Calculated properties

TaC (Fm-3m), freestanding 2.9-nm-thick (100)-oriented thin film, 13-layer slab by r2SCAN meta-GGA (remark: this method missed its lab check on elements' work functions) => WF 3.59 eV
amorphous oxide of In and Zn in the atomic ratio 5:1, In atom (bonded to 6 O at 2.11 to 2.49 Å), pristine structure from quench run 5 by r2SCAN meta-GGA (remark: such values missed their lab check, which had only other elements; a learned potential made the glass) => ¹¹⁵In NQCC (C_Q) 196 MHz, EFG tensor asymmetry 0.55
amorphous Ga-Zn oxide (Ga:Zn = 5:1), Ga atom (neighbours O at 1.83, 1.83, 1.84 and 1.85 Å; nearest metal Ga at 3.03 Å; 2.19 Å from the defect) at an O vacancy (charge +2; the missing O was bonded to 3 Ga; nearest metals Ga at 2.0 Å, Ga at 2.2 Å, Ga at 2.2 Å, Ga at 3.1 Å and Ga at 3.6 Å) by r²SCAN ΔSCF (remark: not checked against measurements; a learned potential made the glass; without the cell's charged background, about 0.2 eV higher per unit of positive charge) => core-electron binding energy shift ΔCEBE of Ga 2p from the Ga mean in the defect-free film 0.56 eV
otherwise adsorbate-free AlSb(110) surface, reaction H2(g) + Cl* → H* + HCl(g) (exchange with a surface group; the molecule's H atom bonds to the surface group's Cl atom, and the rest of the molecule stays on the surface) at a surface Al atom, neighbouring Sb atom carrying H, lateral cell area 1.61 nm² by HSE06-D3(BJ)//r²SCAN+rVV10 (remark: not checked against measurements) => reaction barrier referenced to the starting point of the path 1.83 eV, ΔETS with reactants at infinite separation as reference 1.68 eV, Ea,overall incl. desorption (largest energy increase from any state to a later one) 1.83 eV
(CH3)2NNH2 adsorbed on Ru(0001) precovered with 9.8 NH per nm², 1.02 nm² cell by rev-vdW-DF2 (remark: this method missed its lab check on clean surfaces; it binds differently on the clean surface) => change in E_ads with respect to the pristine surface (positive = less strongly bound) 1.16 eV
4H-SiC, Mn on C's site, 4H polytype, quasi-cubic (k) C site, charge +1, 2 unpaired electrons, Mn relaxed off the site, like an interstitial beside a vacancy by HSE06 hybrid DFT (remark: from a small supercell, whose images affect the defect strongly) => Mn–Si distance (4th nearest Si among the neighbors of Mn and of its original site) 2.71 angstrom, Mn–Si bond-stretching force constant (4th closest Si atom among the neighbours of Mn and of its original site) -0.3 eV/Å²
non-crystalline In–Ga–Zn oxide with [In]:[Ga]:[Zn] = 5:1:3, Zn atom (bonded to 4 O; 3.46 Å from the defect) at interstitial H (charge -1; as a hydroxyl; nearest metals Zn at 2.6 Å, Zn at 2.6 Å, In at 2.6 Å, In at 2.6 Å and Ga at 2.7 Å) by HSE06 on r²SCAN geometries (remark: such values missed their lab check; a learned potential made the glass; metals trap two of the electrons, and in HSE06 such forms are almost never as stable as charge +1; includes a lasting rearrangement of the glass) => C_Q(⁶⁷Zn) -12.9 MHz
TiN (Fm-3m), ordered alloy formed by replacing 1 out of every 8 Ti atoms with Si, neutral Ti7SiN8 cell of symmetry Fm-3m, in tension along [100], other stresses relaxed by DFT (PBEsol) (remark: not checked against measurements; earlier instabilities weren't tested; the pure host has one before its peak) => ideal tensile strength (ITS, first local maximum in true stress) 33.4 GPa, engineering strain corresponding to the ideal tensile strength 11.2 %, ideal tensile strength change (σ_alloy − σ_host)/σ_host -6.0 %
an intermediate of the gas-phase ligand exchange MoBr4 + AlI3 → MoBr3I + AlBrI2, triplet, with both the old and the new bonds by ωB97X-D3(BJ) => length of the Mo–Br bond that is cleaved in the reaction 2.69 angstrom, Mayer bond order of the reaction's scissile Mo–Br bond 0.55, length of the Al–I bond that is cleaved in the reaction 2.63 angstrom, Mayer bond order of the reaction's scissile Al–I bond 0.61, molybdenum–iodine distance for the bond that the reaction forms 2.65 angstrom, Mayer bond order of the Mo–I bond formed in the reaction 0.92
non-crystalline In–Ga–Zn oxide with [In]:[Ga]:[Zn] = 2:3:1, O atom (bonded to 2 In and 1 Ga; 2.56 Å from the defect) at interstitial H (charge +1; as a hydroxyl; nearest metals In at 2.5 Å, In at 2.6 Å, In at 2.8 Å, In at 2.9 Å and Ga at 3.1 Å) by HSE06 on r²SCAN geometries (remark: such values missed their lab check; a learned potential made the glass) => C_Q (e²qQ/h) of ¹⁷O 6.51 MHz
monoclinic HfO2 (P21/c), La on Hf's site next to Sn on Hf's site, charge 0, spin 1/2, about C1 symmetry, nucleus: O with 1 Sn at 2.00 Å, 1 Hf at 2.09 Å, 1 O at 2.14 Å and 1 La at 2.41 Å, 2.14 Å from the atom with the most spin by HSE06 hybrid DFT => ¹⁷O HFC principal value Aii (lowest in magnitude) 6.96 MHz, ¹⁷O HFC principal value Aii (second largest in magnitude) 7.77 MHz, ¹⁷O HFC principal value Aii (greatest in magnitude) -178 MHz, core contribution to the ¹⁷O Fermi contact term 53.2 MHz
wurtzite AlN (P6_3mc), yttrium–nitrogen complex (Y_Al–N_i), charge 0, spin 1/2, about Cs symmetry, nucleus: N with 4 Al at 1.88 to 1.91 Å, 2.79 Å from the atom with the most spin, mean of 2 alike by PBEsol on HSE06 geometries => isotropic hyperfine parameter A_iso of ¹⁴N 5.11 MHz, dipolar hyperfine coupling T of ¹⁴N (A∥ = A_iso + 2T) 1.77 MHz, ¹⁴N nuclear quadrupole coupling constant 0.37 MHz, integrated spin magnetization in the atom's Voronoi volume 0.033 electrons